First-principles data

With PBEsol, we obtain for Mg2CaSb2 (space group P-3m1) an elastic Debye temperature of 286.6 K. Calculations on SrSnS2 (space group P21/c) with PET-OMat-S (machine-learned potential) yield an elastic Debye temperature of 230.4 K. With LDA, we obtain for cubic CsCdCl3 (space group Pm-3m) an elastic Debye temperature of 230.6 K. With PBE, we obtain for CrN (space group I4/mmm) an elastic Debye temperature of 812.5 K. Experiment gives Fe (Im-3m) a Debye temperature of 453 K (calorimetric, heat capacity Debye fit). With revPBE, we obtain for bcc Fe (space group Im-3m) an elastic Debye temperature of 453.1 K. With PBE, we obtain for TiHfCo4Ge4 (space group Cmmm) an elastic Debye temperature of 375.7 K. Calculations on AlCu2Ta (space group P4mm) with PBE yield an elastic Debye temperature of 354.5 K. Calculations on AlGa2InSb4 (space group Cm) with PET-OMat-S (machine-learned potential) yield an elastic Debye temperature of 229.1 K. Calculations on ScNi3 (space group Pm-3m) (on the lattice of ScPd3) with PBEsol yield an elastic Debye temperature of 332.8 K. With PBEsol, we obtain for L12 PtFe3 (space group Pm-3m) an elastic Debye temperature of 318.1 K. Experimentally, Co (Fm-3m) has a Debye temperature of 410 K (cubic). Calculations on Co (space group Fm-3m) with RPBE yield an elastic Debye temperature of 482.9 K. With PBEsol, we obtain for Rb2InGaSe4 (space group I-42m) an elastic Debye temperature of 177.8 K. Calculations on In4P2AsSb (space group Cm) with PBEsol yield an elastic Debye temperature of 243.9 K. Experiment gives Ni (Fm-3m) a Debye temperature of 450 K (low-temperature value). Calculations on Ni with PBE yield an elastic Debye temperature of 495.0 K. Calculations on Sn2AgCo (space group P-3m1) with PBE yield an elastic Debye temperature of 239.8 K. Calculations on PdSe (space group P42/mmc) with PBEsol yield an elastic Debye temperature of 157.0 K.